## In5N2P3 (Cm, no. 8), (010) face, t_film = 5.8 Å
r²SCAN results
IP: 5.3 eV

## B4P2AsSb (R3m, no. 160), (11-20) face, t_film = 6.7 Å
r²SCAN results
IP: 5.4 eV

## SrAg2Te2 (P-3m1, no. 164), (10-11) face, t_film = 10.6 Å
HSE results
IP: 4.8 eV

## Sr2Zn3O5, thin (010)-oriented layer, ~8 Å thick, indexed on the ordered crystal's axes
vdW-DF-cx results
IP: 4.2 eV

## Mg2Cd2S3Se (Cm, no. 8), (010) face, t_film = 10.3 Å
r²SCAN+D3(BJ)-ATM results
IP: 6.3 eV

## Ge2Te3 (R-3m), (11-20) surface, 8.1 Å film
r²SCAN results
remark: doubtful: this method may have relaxed the cell to another structure than the given one
IP: 4.6 eV

## CsRbSb2S4 (C2, no. 5), (100) face, t_film = 19.7 Å
GGA-PBEsol results
IP: 4.5 eV

## YInSe3 (P21/m), (100) surface, 13.9 Å film
HSE12 results
IP: 6.4 eV

## TiSn3S2Se6, Te substituting for S (Te_{S}) (next to 2 Sn and 1 Ti) in a sheet, 25% Te doping
HSEsol results
remark: doubtful
IP: 6.2 eV

## CaZn2Bi2 (P-3m1, no. 164), (11-20) face, t_film = 9.1 Å
vdW-DF3-opt2 results
IP: 4.0 eV

## lutetium(III) telluride (Lu2Te3) (Fddd, no. 70), (010) face, t_film = 11.9 Å
r²SCAN results
IP: 5.3 eV

## Sn2PtS6, neutral Sn-on-S antisite (next to 3 Sn) in a sheet, 27-atom cell
GGA-PBEsol results
remark: doubtful
IP: 5.8 eV

## RbNa2SbO4 (I-42m, no. 121), (100) face, t_film = 11.9 Å
GGA-PBEsol results
IP: 6.4 eV

## alpha-titanium trichloride, two-dimensional structure, 2-layer-thick film
r²SCAN+rVV10 results
IP: 5.6 eV

## LiSeAsS (Cm, no. 8), (010) face, t_film = 10.6 Å
HSE results
IP: 5.5 eV

## TaS2H (R3m, no. 160), two-dimensional structure, 2-layer-thick film
r²SCAN+D3(BJ) results
IP: 6.5 eV